Within B3LYP-D4/C-PCM, the transition state in the aqueous cleavage of the Zr-N bond of Zr(OH)3-NH2 (a cluster model of the oxidised surface of a nitride of Zr) by acid hydrolysis with H3O⁺ (3 further explicit waters, etchant at 1 mol/L, hydrolysis; at this point: Zr-N breaks) is found to have an interatomic distance r(Zr-N) for the bond to the departing group of 3.127 angstrom and a magnitude of the imaginary wavenumber of 90 cm^-1.

the second transition state in the aqueous cleavage of the Zr-N bond of Zr(OH)3-NHZr(OH)3 (a cluster model of the oxidised surface of a nitride of Zr) by HF2⁻ (3 further explicit waters, etchant at 1 mol/L, a path on which the metal first binds the new group; at this point: Zr-F forms) was studied in B3LYP-D4/C-PCM, where its interatomic distance r(Zr-N) for the bond to the departing group equals 2.224 angstrom, its magnitude of the imaginary wavenumber equals 93 cm^-1, its length of the forming Zr–F bond equals 3.089 angstrom and its angle between the forming bond and the leaving-group bond equals 104 deg.